First-principles data

With r2SCAN ΔSCF, we obtain for a Ga atom (neighbours O at 1.85, 1.87, 1.89 and 1.95 Å; nearest metal Zn at 3.12 Å; 3.78 Å from the defect) at an O vacancy (charge +2; the missing O was bonded to 3 In and 1 Ga; nearest metals In at 2.2 Å, Ga at 2.2 Å, In at 2.4 Å, In at 2.9 Å and Zn at 3.5 Å) in a-InGaZnO4 (remark: not checked against measurements; a learned potential made the glass; without the cell's charged background, about 0.2 eV higher per unit of positive charge) a Ga 2p XPS binding energy shift vs. the mean over Ga atoms in the defect-free film of 0.86 eV.

Calculations on a Ga atom (with a share of the trapped electrons; neighbours O at 1.91, 1.93 and 1.95 Å; nearest metal Ga at 2.45 Å; 1.14 Å from the defect) at an O vacancy holding one H (charge -1; as H on metal; the missing O was bonded to 3 Ga; nearest metals Ga at 1.1 Å, Ga at 1.6 Å, Ga at 2.5 Å, Ga at 3.1 Å and Ga at 3.4 Å) in a-Ga2O3 with LAK ΔSCF on r2SCAN geometries (remark: not checked against measurements; a learned potential made the glass; metals trap two of the electrons, and in HSE06 such forms are almost never as stable as charge +1; without the cell's charged background, about 0.2 eV higher per unit of positive charge) yield a Ga 2p XPS binding energy shift vs. the mean over Ga atoms in the defect-free film of -0.08 eV.

Calculations on a Ga atom (neighbours O at 1.83, 1.86, 1.88 and 1.91 Å; nearest metal Ga at 2.99 Å; 3.99 Å from the defect) at an O vacancy (charge +2; the missing O was bonded to 1 In and 2 Ga; nearest metals Ga at 2.6 Å, In at 2.7 Å, Ga at 3.1 Å, Ga at 3.3 Å and Zn at 3.4 Å) in amorphous InGaZnO_x (In/Ga/Zn molar ratio 1/4/1) with r2SCAN ΔSCF (remark: not checked against measurements; a learned potential made the glass; includes a lasting rearrangement of the glass; without the cell's charged background, about 0.2 eV higher per unit of positive charge) yield a Ga 2p XPS binding energy shift vs. the mean over Ga atoms in the defect-free film of 0.37 eV.

With r2SCAN ΔSCF, we obtain for the nearest metal to an H on metal at an O vacancy holding one H (charge +1) in amorphous InGaZnO_x (In/Ga/Zn molar ratio 1/3/2) (remark: not checked against measurements; a learned potential made the glass; without the cell's charged background, about 0.2 eV higher per unit of positive charge) an average Ga 2p binding energy shift for 14 sites occupied by Ga, with respect to the Ga average in the defect-free film of 0.31 eV, a lowest shift in Ga 2p core-electron binding energy (ΔCEBE) among 14 gallium sites, measured from the gallium mean in the defect-free film of -0.02 eV, a highest gallium 2p binding-energy shift among the 14 sites occupied by gallium, with that element's mean in the defect-free film taken as zero of 0.75 eV, a relative Ga 2p binding energy (Ga mean in the defect-free film set to zero), mean across the 10 sites with 3 O + 1 H coordination of 0.31 eV and a relative Ga 2p binding energy (Ga mean in the defect-free film set to zero), mean across the 4 sites with 4 O + 1 H coordination of 0.33 eV.

Calculations on a Ga atom (bonded to 1 O at 1.81 Å and 3 N at 1.96 to 1.99 Å; 0.6 Å into the GaN from the interface) in a stack of SiO2/GaN(1-100) interface with PBEsol ΔSCF on HSE06 geometries (remark: atoms' shifts narrowly missed their lab check; one small model of the interface) yield a Ga 2p core-level shift with respect to the mean binding energy in the GaN interior of 0.18 eV, an initial-state (IS) term of the Ga 2p core-level shift (CLS) with the mean line inside the GaN set to zero of -0.19 eV and a final-state contribution to the Ga 2p core-level shift relative to the mean line inside the GaN of 0.37 eV.

With HSE06 ΔSCF on r2SCAN geometries, we obtain for a Ga atom (neighbours O at 1.82, 1.83, 1.84 and 1.89 Å; nearest metal Zn at 3.01 Å) in amorphous InGaZnO_x (In/Ga/Zn molar ratio 2/1/1) (sample 3, generated by quenching, no defect introduced) (remark: not checked against measurements; a learned potential made the glass) a Ga 2p XPS binding energy shift vs. the mean over Ga atoms in the defect-free film of -0.21 eV.

With r2SCAN ΔSCF, we obtain for a H interstitial defect next to a vacant As site in zinc-blende gallium monoarsenide (charge 0, atom: Ga with 3 As at 2.49 to 2.69 Å and 1 Ga at 2.79 Å, 2.0 Å from the defect) (remark: such values missed their lab check, which had only other elements; one k-point can split like atoms by about 0.3 eV) an E_B(Ga 2p) − E_B(Ga 2p, perfect crystal) of -0.22 eV, an initial-state component of the gallium 2p XPS chemical shift, referenced to the defect-free host of -0.11 eV and a final-state term of the Ga 2p CLS (referenced to the defect-free bulk) of -0.11 eV.

Calculations on a Ga atom (neighbours O at 1.82, 1.83 and 1.89 Å; H at 1.72 Å; nearest metal Ga at 3.03 Å; 1.72 Å from the defect) at an O vacancy holding one H (charge +1; as H on metal; the missing O was bonded to 1 Ga and 2 Zn; nearest metals Ga at 1.9 Å, Zn at 2.0 Å, Zn at 2.3 Å, In at 3.0 Å and Ga at 3.4 Å) in amorphous InGaZnO_x (In/Ga/Zn molar ratio 5/1/3) with HSE06 ΔSCF on r2SCAN geometries (remark: not checked against measurements; a learned potential made the glass; without the cell's charged background, about 0.2 eV higher per unit of positive charge) yield a Ga 2p XPS binding energy shift vs. the mean over Ga atoms in the defect-free film of 0.76 eV.